Computed values

- ZnCuNb2 in #123: DFT-r2SCAN average QTAIM charge of Nb 0.65 e, average QTAIM charge of Cu -0.74 e, average QTAIM charge of Zn -0.55 e
- CoBa2F6 in #12: r2SCAN+U average QTAIM charge of Ba 1.73 e, average QTAIM charge of Co 1.48 e, average QTAIM charge of F -0.82 e
- Ca3SiO in Pm-3m: DFT-r2SCAN average QTAIM charge of Ca 1.37 e, average QTAIM charge of Si -2.55 e, average QTAIM charge of O -1.55 e
- V2Ni2Ga in Cmmm: DFT-r2SCAN average QTAIM charge of V 0.87 e, average QTAIM charge of Ni -0.64 e, average QTAIM charge of Ga -0.45 e
- ScRhAs in Pnma: DFT-r2SCAN average QTAIM charge of Sc 1.59 e, average QTAIM charge of Rh -0.73 e, average QTAIM charge of As -0.86 e
- AlGa3Ba2 in #69: DFT-r2SCAN average QTAIM charge of Ba 1.23 e, average QTAIM charge of Ga -0.98 e, average QTAIM charge of Al 0.48 e
- Al10Ru2Ca in #63: DFT-r2SCAN average QTAIM charge of Ca 1.32 e, average QTAIM charge of Ru -5.21 e, average QTAIM charge of Al 0.91 e
- FeNi8S8 in #225: DFT-r2SCAN average QTAIM charge of Ni 0.50 e, average QTAIM charge of Fe 1.04 e, average QTAIM charge of S -0.63 e
- Ag2TeS in #4: DFT-r2SCAN average QTAIM charge of Ag 0.25 e, average QTAIM charge of Te 0.14 e, average QTAIM charge of S -0.64 e
- Sr5Ca3Mn7FeO24 in Cm: r2SCAN+U average QTAIM charge of Sr 1.61 e, average QTAIM charge of Ca 1.63 e, average QTAIM charge of Mn 2.02 e, average QTAIM charge of Fe 1.97 e, average QTAIM charge of O -1.21 e
- potassium yttrium polyphosphate in #15: DFT-r2SCAN average QTAIM charge of K 0.90 e, average QTAIM charge of Y 2.41 e, average QTAIM charge of P 3.88 e, average QTAIM charge of O -1.57 e
- Bi2AuPd8 in #12: DFT-r2SCAN average QTAIM charge of Pd -0.13 e, average QTAIM charge of Au -0.19 e, average QTAIM charge of Bi 0.63 e
- Cs7TaP4 in Pmn21: r2SCAN+rVV10 average QTAIM charge of Cs 0.69 e, average QTAIM charge of Ta 1.56 e, average QTAIM charge of P -1.59 e
- W2Ta5 in #166: DFT-r2SCAN average QTAIM charge of Ta 0.35 e, average QTAIM charge of W -0.88 e
- RuNa3Br7 in #8: r2SCAN+rVV10 average QTAIM charge of Na 0.88 e, average QTAIM charge of Ru 1.11 e, average QTAIM charge of Br -0.53 e
- Tl5SeBr2F in #36: r2SCAN+rVV10 average QTAIM charge of Tl 0.61 e, average QTAIM charge of Se -0.91 e, average QTAIM charge of Br -0.66 e, average QTAIM charge of F -0.80 e
- hafnium diphosphide in #62: DFT-r2SCAN average QTAIM charge of Hf 1.85 e, average QTAIM charge of P -0.93 e
- CsKCd2F6 in P4/mmm: DFT-r2SCAN average QTAIM charge of Cs 0.91 e, average QTAIM charge of K 0.92 e, average QTAIM charge of Cd 1.49 e, average QTAIM charge of F -0.80 e
- Mg9Sc2Y in #166: DFT-r2SCAN average QTAIM charge of Y 1.32 e, average QTAIM charge of Sc 1.08 e, average QTAIM charge of Mg 0.52 e
- Y2CTe in #166: DFT-r2SCAN average QTAIM charge of Y 1.82 e, average QTAIM charge of C -2.31 e, average QTAIM charge of Te -1.33 e
- Pr(NH2SO3)3·2H2O in #2: r2SCAN+rVV10 average QTAIM charge of Pr 2.43 e, average QTAIM charge of N -1.38 e, average QTAIM charge of H 0.54 e, average QTAIM charge of S 3.91 e, average QTAIM charge of O -1.40 e
- Y3SnSe6 in Cmc21: r2SCAN+rVV10 average QTAIM charge of Y 1.97 e, average QTAIM charge of Sn 1.07 e, average QTAIM charge of Se -1.16 e
- La7S in Cmcm: DFT-r2SCAN average QTAIM charge of La 0.21 e, average QTAIM charge of S -1.50 e
- Ge3O4 in #55: DFT-r2SCAN average QTAIM charge of Ge 1.72 e, average QTAIM charge of O -1.29 e